DFT results

[DFT (PBEsol)] TeSe5 (space group C2), neutral selenium vacancy defect (site 2 of 3), 36-atom simulation cell: mean outward relaxation of the nearest neighbours around the defect = -0.015 angstrom, maximum atomic displacement in the host lattice = 0.235 angstrom
[DFT (PBEsol)] ZrMnGe (zirconium manganese germanide) (space group Pnma): volume per atom = 15.7 Å³ per atom
[hybrid DFT (HSE06)] Na2ScAgCl6 (sodium scandium silver chloride) (space group R3): calculated max. energy gap near E_F = 4.559 eV, calculated occupied-unoccupied gap = 4.559 eV
[r2SCAN+SOC] TaSi3C4 (space group Amm2), neutral tantalum vacancy defect, 32-atom simulation cell: DOS within ~0.4 eV of E_F = 0.083 states/eV per atom
[DFT (r2SCAN)] Mg2Cd2SeTe3 (space group Pmm2), neutral Cd vacancy (next to 2 Se and 2 Te), 32-atom cell: total spin moment per cell = 0.003 Bohr magnetons, highest spin moment of any atom = 0.000 Bohr magnetons
[DFT (r2SCAN)] La2Ni4AlP3 (lanthanum nickel aluminum phosphide) (space group P-4m2), zinc-on-aluminum substitution, site fraction 1/4: unit cell dimension a = 4.031 angstrom, c-axis lattice parameter = 9.611 angstrom, doped-site bond distance d_avg, averaged over the 4 nearest neighbours = 2.378 angstrom, volume change per atom = -0.068 %
[DFT (LDA)] MnIr2Al4, (0001) film, about 13 Å thick (on the ordered crystal's own axes), with Sn for the outermost Al: DOS within ~0.2 eV of E_F = 0.616 states/eV per atom, spin polarization near the Fermi level = -17.62 %, highest spin moment of any atom = 2.693 Bohr magnetons
[DFT (PBEsol)] Ni2GeO4 (space group Fd-3m), Bi substituting for Ni, 1 in 8: energy of substitution = 1.25 eV
[r2SCAN+D3(BJ)] AsP3 (space group Cm), sheet, 4 layers (remark: doubtful): electron affinity = 5.14 eV
[hybrid DFT (HSE06)] Cs2AgVS4 (cesium silver vanadium sulfide) (space group Fddd), (010) surface, film 13.9 angstroms in thickness: electron affinity = 2.94 eV
[DFT (PBEsol)] Sr2Ir2InSi (space group P4mm), neutral Ir-on-In antisite, 24-atom cell (remark: doubtful: the average over energy may be far from the value at the Fermi level itself, and can even change the other way): DOS within ~0.4 eV of E_F = 0.464 states/eV per atom
[DFT (r2SCAN)] intermetallic Cu14InGa (space group P4/mmm), neutral copper vacancy defect (site 3 of 5), 32 atoms per supercell, pure elements as reference: E_f = 0.46 eV